Simulation summary

Ba2MgGa3Ge4 (P-4m2)
functional: DFT (r2SCAN)
mean interband ε2 from 800 to 2500 nm: 19

Ba$_2$AgSb$_2$ (C2/m)
functional: hybrid DFT (HSE06)
computed band gap: 0.25 eV

K$_3$PuSb$_2$Te$_6$ (C2/m)
functional: r2SCAN+rVV10 shifted to the HSE06 gap
computed onset above band gap: 0.14 eV
onset of direct absorption at 10 per μm: 2.80 eV
direct absorption at 589 nm: 1.5 per μm
efficiency of an ideal solar cell 0.5 μm thick by direct absorption: 17.3 %

MnAu$_8$Ga$_2$ (P$\bar{1}$)
functional: DFT (r2SCAN)
volume: 17.6 Å³ per atom

Y$_6$Rh$_5$Cu (Cmmm)
functional: DFT (r2SCAN)
bulk modulus: 108 GPa

SrLaCuTe$_2$S (Cmcm)
functional: r2SCAN+rVV10
hole mass (along a): 0.52 m_e
hole mass (along b): 0.86 m_e
hole mass (along c): 2.8 m_e

SrMg$_2$InGa (I4mm)
functional: DFT (r2SCAN)
remark: metallic, and in good metals electrons carry most of the heat
bulk over shear modulus: 1.66
longitudinal sound speed: 4.28 km/s
transverse sound speed: 2.47 km/s
mean sound speed: 2.74 km/s
Debye temperature: 276 K
minimum lattice thermal conductivity: 0.58 W/(m K)

BaSO4 (Pnma)
functional: DFT (r2SCAN)
shear modulus: 20.2 GPa
Young's modulus: 54.2 GPa
Poisson ratio: 0.35
density: 4.45 g/cm³
hydrostatic bulk modulus: 58.4 GPa
universal anisotropy index: 2.1
measured: shear modulus = 23.8 GPa (barite), Young's modulus = 57.8 GPa (barite, polycrystal, natural massive barite), Poisson's ratio = 0.32 (barite), density = 4.49 g/cm³ (298 K), bulk modulus = 52.9 GPa (barite, single crystal, 298 K, Reuss value from single-crystal elastic constants)

LaRhIrGe2 (P4/nmm)
functional: DFT (r2SCAN)
colour CIELAB (L*): 74
colour CIELAB (a*): 2
colour CIELAB (b*): 5
colour CIELAB (C*): 6

TlAgScCl5 (C2/c)
functional: r2SCAN+rVV10
formation energy: -1.71 eV per atom

Li2CaUSe4 (P2/m)
functional: DFT (r2SCAN)
computed least direct gap: 0.67 eV

La$_2$TiPd$_4$Sb$_3$ (P$\bar{4}$m2)
functional: DFT (r2SCAN)
plasma frequency: 2.23 eV
rms Fermi velocity: 3.15 ×10⁵ m/s
resistivity times mean free path: 34.2 ×10⁻¹⁶ Ω m²
lowest plasma frequency: 1.16 eV
highest plasma frequency: 2.61 eV
resistivity times mean free path along best axis: 25.4 ×10⁻¹⁶ Ω m²